First-principles data

Compound & Symmetry & Theory & Average distance between Ta and its 3 nearest neighbours [Å] & Average distance between Zr and its 3 nearest neighbours [Å] \\
\hline
Zr3TaAl2C2 & Cm & r2SCAN meta-GGA & 2.180 & 2.296 \\